r2SCAN+rVV10 run on cubic ZnS(110) on rhombohedral Sb₂Te₂Se(0001) finished: separation work = 0.26 J m⁻², shortest interatomic distance across the interface = 3.49 Å, interfacial dipole energy = 0.24 eV
r2SCAN+rVV10 run on bcc Mo(110) on cubic SrTiO₃(110) (remark: this method failed a lab check: work of separation) finished: separation work = 1.97 J m⁻²
r2SCAN+rVV10 run on In(101) in contact with β-NaFeO2-type MgSiN₂(100) (remark: this method failed its lab check) finished: ideal work of separation (W_sep) = 1.19 J m⁻², work of adhesion (lesser of the work of separation and twice the metal surface energy) = 1.03 J m⁻², wetting angle θ = 0 °
r2SCAN+rVV10 run on cubic LiZn(100) on α-Th(111) finished: separation work = 1.80 J m⁻², shortest interatomic distance across the interface = 3.04 Å, work function of LiZn minus that of Th = -0.21 eV